First-principles data

Q: What does RPBE give for an unbroken Al-O bond near the interface between amorphous Al2O3 and SnO(001) (1.5 Å into the amorphous Al2O3 from interface 1, total charge 0, reaction: Al-O + H2 → Al-H + H-O) (remark: one path at one site in one model; not checked against measurements)?
A: The energy of the initial state relative to the neutral site alone and H2 in the gas is 0.72 eV, the energy of the transition state relative to the neutral site alone and H2 in the gas is 1.13 eV and the energy of the final state relative to the neutral site alone and H2 in the gas is 0.61 eV.

Task: estimate the HISS result for an O vacancy near the interface of SiO2 on the polar faces of 4H-SiC (model 3) (5.6 Å into the amorphous SiO2 from interface 1, the Si face, (0001), of 4H-SiC against SiO2, total charge 0, reaction: Si-Si + H2 → Si-H + H-Si) (remark: one path at one site in one model; may include a change elsewhere in the stack; not checked against measurements).
Answer: energy of the initial state relative to the neutral site alone and H2 in the gas 0.01 eV, energy of the transition state relative to the neutral site alone and H2 in the gas 1.96 eV and energy of the final state relative to the neutral site alone and H2 in the gas -1.77 eV